DFT results

* Ba₂CaIn₂As₄ (space group C2/m): r2SCAN+rVV10 shifted to the HSE06 gap index of refraction at 589 nm for light polarized 10° from the c-axis 3.59, refractive index along the b axis at 589 nm 3.60, 589 nm refractive index along an indicatrix axis inclined at 29° to a 4.03
* ZnGa₂Te₂Se₂ (space group C2): r2SCAN+rVV10 shifted to the HSE06 gap refractive index along the b axis at 589 nm 3.14, refractive index approximately perpendicular to (001) at a wavelength of 589 nm 3.15, 589 nm refractive index along an indicatrix axis inclined at 7° to a 3.26
* Li3RhH4 (space group Cmcm): r2SCAN shifted to the HSE06 gap refractive index at 589 nm for light polarized along a 0.73, refractive index along the b axis at 589 nm 2.22, index of refraction for c-polarized light (589 nm) 2.28
* RbYTe₂ (space group P6₃/mmc): r2SCAN+rVV10 shifted to the HSE06 gap refractive index for 589 nm light polarised normal to the c axis 2.77, index of refraction for c-polarized light (589 nm) 2.56
* Ca₅Ge₂N₆ (space group C2/c): r2SCAN shifted to the HSE06 gap index of refraction at 589 nm for light polarized 3° from the c-axis 2.29, refractive index along the b axis at 589 nm 2.31, refractive index n for 589 nm light polarised nearly normal to the b–c plane 2.34
* AgAsSe₃F₆ (space group C2/m): r2SCAN+rVV10 shifted to the HSE06 gap refractive index approximately perpendicular to (001) at a wavelength of 589 nm 2.02, refractive index along the b axis at 589 nm 2.10, 589 nm refractive index along an indicatrix axis inclined at 7° to a 2.23
* C₄H₉Cl₃Sn (space group P2₁/m): r2SCAN+rVV10 shifted to the HSE06 gap refractive index along a* (λ = 589 nm) 1.74, refractive index along the b axis at 589 nm 1.74, index of refraction for c-polarized light (589 nm) 1.88
* Ba₃Al₂Bi₄ (space group C2/c): r2SCAN shifted to the HSE06 gap + spin-orbit coupling 589 nm refractive index along an indicatrix axis inclined at 42° to a 3.51, index of refraction at 589 nm for light polarized 43° from the c-axis 3.76, refractive index along the b axis at 589 nm 3.87